Calculated properties

| compound | space group | system | method | remark | result | experimental value |
|---|---|---|---|---|---|---|
| palladium phosphide sulfide | Pbcn, No. 60 | - | HSE06+D3 | - | computed band gap Eg 1.99 eV | band gap = 1.4 eV (single crystal, 300 to 450 K, thermal gap, twice the activation energy, resistivity vs temperature) |
| SnH2F2 | P21, No. 4 | gallium-for-tin substitution, site fraction 1/6 | DD-RSH-CAM | doubtful: differences from other cells or methods may come from unequal k-meshes, smearings or other settings | maximum local spin moment 0.221 Bohr magnetons | - |
| URuSn | P-62m, No. 189 | - | OFR2 | - | DOS near EF (about ±0.4 eV) 1.335 states/eV per atom; degree of spin polarisation around EF 55.41 %; maximum local spin moment 1.586 Bohr magnetons | - |
| KScSe2 | P-3m1 | (11-20) surface, 13.7 Å film | LAK | doubtful: it includes the strain energy of another functional's geometry | surface energy 0.56 J m-2 | - |
| FeNi2 | P-62m, No. 189 | - | DFT (LDA) | - | computed band gap Eg 0.00 eV | - |
| AgAl4 | I4/mmm | - | WC | doubtful | DOS near EF (about ±0.4 eV) 0.343 states/eV per atom | - |
| SrCu2Sn | R-3m, No. 166 | - | DFT-PBEsol | - | V/N 22.2 A^3/atom | - |
| Cs2GeI4 | I4/mmm, No. 139 | neutral germanium-on-iodine antisite defect (next to 2 Ge), supercell size: 35 atoms | DFT-r2SCAN | - | net spin magnetisation per cell 1 Bohr magnetons; maximum local spin moment 0.374 Bohr magnetons | - |
| scheelite-type europium(II) molybdate | - | - | mTASK | - | magnetic moment per atom 1.17 μB/atom | - |
| Sn2NiF6 | P-3, No. 147 | two-dimensional crystal, layer count 2 | rVV10 | - | magnetic moment per atom 0.22 μB/atom | - |
| Ga4AlN2P3 | R3m, No. 160 | lead-for-gallium substitution (site 3 of 4), site fraction 1/12 | DFT-r2SCAN | - | DOS near EF (about ±0.4 eV) 0.164 states/eV per atom | - |
| YScMn2CSi2 | Cm | (010) surface, 9.2 Å film | optB88-vdW | - | magnetic moment per atom 0.38 μB/atom | - |
| Sn2BiSbSe5 | Cm, No. 8 | (010) face, thickness t = 8.8 Å | DFT-r2SCAN | - | EA 4.28 eV | - |
| Pb4Hg4Se7S | P3m1, No. 156 | - | PET-MAD-S 1.6 (machine-learned potential) | - | K0 39 GPa | - |
| Rb2MoWBr12 | R-3m, No. 166 | - | DFT-r2SCAN | - | magnetic moment per atom 0.12 μB/atom | - |
| Pd8AgTe2 | C2/m, No. 12 | (100) face, thickness t = 13.8 Å | DFT-r2SCAN | - | WF 4.72 eV | - |